Calculated properties

When a Ge substitutional on Al (site 2 of 2) in InGaAl₂P₄ (I4̄) (1 in 10) is calculated with r2SCAN+rVV10, the substitution energy is 2.4 eV.

We ran PET-OMAD-S (machine-learned potential) on Sn substituting for As in Ti4AuAsN2 (P-6m2) (1 in 4) and found that its substitution energy is 1.3 eV.

When a Si substitutional on As (site 2 of 3) in Ga₂AlAs₃ (C2) (1 in 24) is calculated with hybrid DFT (HSE06) (remark: doubtful: it includes the strain energy of another functional's geometry), the substitution energy is 2.1 eV.

We ran PET-OMat-S (machine-learned potential) on a Ta substitutional on Pb in PbO₂ (Pnma) (1 in 8) and found that its substitution energy is -7.3 eV.

We ran BEEF-vdW on an Au substitutional on Ru in MgRu₂Ge₂ (P4/mbm) (1 in 12) (remark: doubtful: it includes the strain energy of another functional's geometry) and found that its substitution energy is 1.4 eV.

We ran DFT-PBEsol on a Mg substitutional on Bi in rhombohedral double perovskite Ba₂BiTaO₆ (1 in 4) (remark: doubtful) and found that its substitution energy is -2.6 eV.

When a Se substitutional on Br in PtBr₂I₂ (C2/m) (1 in 10) is calculated with PET-OMat-S+D3(BJ) (machine-learned potential), the substitution energy is 1.6 eV.

We ran DFT-PBEsol on an Ag substitutional on Ru in CrRuIr₆ (P4/mmm) (1 in 4) (remark: doubtful) and found that its substitution energy is 1.0 eV.